First-principles data

DFT-HSE06 predicts that interstitial O in amorphous InGaZnO4 of low density (5.24 g/cm³) (at a site where it rests at charge 0 as a peroxide ion, with O bonded to Ga at 1.91 Å, Ga at 1.95 Å, and O bonded to In at 2.17 Å, Fermi level at the conduction band minimum, against ½O2) (remark: a learned potential made the glass; not checked against measurements, and a related check on crystals missed; a single hole may be bound too weakly; one site in one model; a lower form of another sort isn't counted) has a formation energy of the defect in the -1 charge state of 0.55 eV.
r2SCAN+rVV10//rev-vdW-DF2 gives CC(O)CHC(C)O adsorbed on the Rh(211) surface precovered with 5.6 × 10^14 O atoms/cm² (slab area 1.07 × 10⁻¹⁴ cm² per cell) (remark: the same calculation in rev-vdW-DF2 missed its lab check on clean surfaces; the layer rearranges into a higher form than its reference, and a lower one may exist; the search may have missed a lower arrangement of the layer; the slab's lower magnetic state isn't used) a formation energy relative to CH4(g), H2O(g) and H2(g) of 7.97 eV and a coverage-induced change in adsorption energy from the clean surface (positive if weaker) of 1.68 eV.
DFT-r2SCAN gives O_i defect in amorphous In-Ga oxide, cation ratio In:Ga = 1:2 (at a site where it rests at charge 0 as a peroxide ion, with O bonded to Ga at 1.82 Å, and O bonded to Ga at 1.81 Å, Ga at 2.22 Å, Fermi level at the conduction band minimum, against ½O2) (remark: a learned potential made the glass; not checked against measurements, and a related check on crystals missed; one site in one model) a formation energy of the defect in the 0 charge state of 1.05 eV.
optB88-vdW//rev-vdW-DF2 predicts that SiSiSi on the (0001) surface of ruthenium (remark: the same calculation in rev-vdW-DF2 missed its lab check; an adsorbate's atoms are at most weakly bonded to each other; some starts fell apart, so it may be short-lived) has a formation energy w.r.t. SiH4(g) + H2(g) of -3.14 eV.
HISS predicts that fluorine incorporated in place of oxygen in an amorphous In-Ga-O network (In-to-Ga ratio of 2 to 1) (O site originally coordinated by Ga (1.90 Å) and two In (2.03, 2.18 Å), EF at the CBM, referenced to ½F2 and ½O2) (remark: a learned potential made the glass; not checked against measurements; one site in one model) has a formation energy of the defect in the +1 charge state of -1.08 eV.
HISS predicts that N on O's site in amorphous In-Zn oxide (In:Zn = 5:1) (at an O site originally bonded to Zn at 2.07 Å, In at 2.16 Å, In at 2.19 Å, In at 2.33 Å, Fermi level at the conduction band minimum, against ½N2 and ½O2) (remark: a learned potential made the glass; not checked against measurements, and a related check on crystals missed; a single hole may be bound too weakly; one site in one model) has a formation energy of the defect in the 0 charge state of 5.09 eV.
rev-vdW-DF2 predicts that Mo(PF3)/β-Mo2N(001) (mixed Mo/N termination) (remark: this method missed its lab check) has a formation energy (reference phases: Mo(s), HF(g), PH3(g), H2(g)) of -0.80 eV.
optB88-vdW//rev-vdW-DF2 gives Mo(PF3)5 adsorbed on the Mo(110) surface precovered with 4.6 × 10^14 N atoms/cm² (slab area 1.75 × 10⁻¹⁴ cm² per cell) (remark: the same calculation in rev-vdW-DF2 missed its lab check on clean surfaces; the layer rearranges into a higher form than its reference, and a lower one may exist; an adsorbed state may be short-lived; the search may have missed a lower arrangement of the layer) a formation energy (reference phases: Mo(s), HF(g), PH3(g), H2(g)) of -11.91 eV.